1. WS2, sheet, two layers, parallel, S over S: r2SCAN+rVV10 calculated direct gap Eg,dir 1.964 eV